* SrAg2GaGe (I4mm, no. 107): r²SCAN lattice constant a 4.526 angstrom, unit cell dimension c 10.54 angstrom
* V2Ru3In (P4/mmm, no. 123): PBEsol lattice constant a 2.985 angstrom, unit cell dimension c 9.564 angstrom
* Ta4AlGe (I422, no. 97): r²SCAN lattice constant a 6.286 angstrom, unit cell dimension c 5.114 angstrom
* MnAgIn2Te4 (I-42m, no. 121), Mo at the Mn position (MoMn), 1 in 4: r²SCAN lattice constant a 6.590 angstrom, unit cell dimension c 12.81 angstrom, average of the 4 shortest interatomic distances from the doping site 2.669 angstrom, relative change in volume per atom 0.193 %
* Ti3IrCo2 (P-3m1, no. 164), Mn at the Co position (MnCo) (site 2 of 3), 1 in 12: PBEsol lattice constant a 4.238 angstrom, unit cell dimension c 10.39 angstrom, average of the 14 shortest interatomic distances from the doping site 2.779 angstrom, relative change in volume per atom -0.125 %
* MnB (Cmcm), Ti substituting for Mn, 1 in 12: r²SCAN lattice constant a 2.990 angstrom, length of lattice vector b 7.716 angstrom, unit cell dimension c 2.946 angstrom, average of the 7 shortest interatomic distances from the doping site 2.266 angstrom, relative change in volume per atom 1.849 %
* Os2PO5 (I41/amd, no. 141): r²SCAN lattice constant a 5.426 angstrom, unit cell dimension c 12.77 angstrom, density 8.682 g/cm3, avg. NN distance rNN 1.742 angstrom, mean bond length at the Os site for 6-fold coordination 2.107 angstrom
* Ti2Ni3Si4 (P-3m1, no. 164), Zr at the Ti position (ZrTi), 1 in 8: r²SCAN lattice constant a 3.812 angstrom, unit cell dimension c 10.17 angstrom, average of the 3 shortest interatomic distances from the doping site 2.477 angstrom, relative change in volume per atom 1.220 %
* AgSeF5 (Cc, no. 9): PBEsol lattice constant a 8.284 angstrom, length of lattice vector b 6.608 angstrom, unit cell dimension c 8.604 angstrom, lattice angle β of the conventional cell 108.8 degrees
* Ba2GaTe4 (P21/m, no. 11): r²SCAN lattice constant a 8.176 angstrom, length of lattice vector b 6.793 angstrom, unit cell dimension c 9.890 angstrom
* ordered W0.25Mo0.75 (P2/m, no. 10), Mn at the W position (MnW), 1 in 8: r²SCAN lattice constant a 2.730 angstrom, length of lattice vector b 4.454 angstrom, unit cell dimension c 5.226 angstrom, average of the 8 shortest interatomic distances from the doping site 2.746 angstrom, relative change in volume per atom -0.392 %
* FeGaGe (Fddd, no. 70), Sn at the Ge position (SnGe), 1 in 12: PBEsol lattice constant a 4.764 angstrom, length of lattice vector b 8.574 angstrom, unit cell dimension c 16.40 angstrom, average of the 15 shortest interatomic distances from the doping site 2.926 angstrom, relative change in volume per atom 1.327 %
* alpha-Ti (P63/mmc, no. 194): r²SCAN lattice constant a 2.936 angstrom, unit cell dimension c 4.638 angstrom [measured: a = 2.95, c = 4.684 Å (hcp, 298 K, average of several determinations)]
* Zr3Se2Te4 (P-3m1, no. 164), Ta at the Zr position (TaZr) (next to 6 Te), 1 in 12: r2SCAN+D3(BJ) lattice constant a 3.878 angstrom, unit cell dimension c 19.74 angstrom, average of the 6 shortest interatomic distances from the doping site 2.818 angstrom, relative change in volume per atom -1.393 %
* ordered In0.25Ga0.75As0.625Sb0.375 (P3m1, no. 156): r²SCAN lattice constant a 4.188 angstrom, unit cell dimension c 27.88 angstrom
* PdAl2 (Fm-3m): r²SCAN lattice constant a 5.902 angstrom
* stannite Cu2CdSnS4 (I-42m, no. 121), Ge at the S position (GeS), 1 in 16: r²SCAN lattice constant a 5.572 angstrom, unit cell dimension c 11.02 angstrom, average of the 4 shortest interatomic distances from the doping site 2.511 angstrom, relative change in volume per atom 0.913 %
* ZnN6 (C2): PBEsol lattice constant a 11.04 angstrom, length of lattice vector b 5.579 angstrom, unit cell dimension c 7.108 angstrom
* ordered Sc0.875Ga0.125N (C2/m, no. 12), C at the N position (CN) (site 2 of 4), 1 in 24: r²SCAN lattice constant a 13.81 angstrom, length of lattice vector b 3.171 angstrom, unit cell dimension c 10.47 angstrom, average of the 6 shortest interatomic distances from the doping site 2.231 angstrom, relative change in volume per atom 0.555 %
* wurtzite InN (P63mc), W substituting for In, 1 in 18: r²SCAN lattice constant a 3.556 angstrom, unit cell dimension c 5.772 angstrom, average of the 4 shortest interatomic distances from the doping site 1.910 angstrom, relative change in volume per atom 1.056 %
* Zr2AgIn (I4/mmm, no. 139), Ga at the In position (GaIn), 1 in 8: r²SCAN lattice constant a 4.412 angstrom, unit cell dimension c 8.505 angstrom, average of the 12 shortest interatomic distances from the doping site 3.039 angstrom, relative change in volume per atom -0.879 %
* In2Al5P2As5 (Cm, no. 8): r²SCAN lattice constant a 17.65 angstrom, length of lattice vector b 4.050 angstrom, unit cell dimension c 9.947 angstrom
* Ti3Pt (Pm-3n, no. 223), Y at the Pt position (YPt), 12.5% Y: r²SCAN lattice constant a 5.077 angstrom, average of the 12 shortest interatomic distances from the doping site 2.986 angstrom, relative change in volume per atom 3.100 %
* β-PbO2 (P42/mnm), Lu substituting for Pb, 25% Lu: r²SCAN lattice constant a 4.986 angstrom, unit cell dimension c 3.419 angstrom, average of the 6 shortest interatomic distances from the doping site 2.189 angstrom, relative change in volume per atom 0.447 %